Computed values

RPA+rSE@PBEsol//r2SCAN+rVV10 gives SiH<sub>4</sub> at the mono-F-terminated Si(111) surface, one F per topmost Si (coverage 0.87 per nm², intact) (remark: not checked against measurements; an idealized termination) an E<sub>ad</sub> (negative values indicate attraction to the surface) of -0.14 eV.
DD-PBE0 predicts that F on O's site in amorphous InGaZnO4 (at an O site originally bonded to Ga at 1.83 Å, Zn at 1.93 Å, Zn at 1.96 Å, Fermi level at the conduction band minimum, against ½F2 and ½O2) (remark: a learned potential made the glass; not checked against measurements; one site in one model) has a formation energy in charge state +1 of -0.50 eV.
RPBE//rev-vdW-DF2 gives CH<sub>3</sub>C(CH<sub>2</sub>)N* → CH<sub>2</sub>C(CH<sub>2</sub>)N* + H* on the Si-terminated NiSi<sub>2</sub>(111) surface an intrinsic activation energy of the surface step, from the adsorbed reactant of 1.11 eV.
PW6B95-D3(BJ)//ωB97X-D3(BJ) predicts that the gas-phase reaction Zr(N(CH3)2)4 + SiH3NHSiH3 → Zr(N(SiH3)2)(N(CH3)2)3 + HN(CH3)2 (second reactant: a molecular model of an imide bridge; surface modeled: silicon nitride) (remark: not checked against measurements) has an enthalpy of reaction at 298 K of -37.9 kJ mol⁻¹.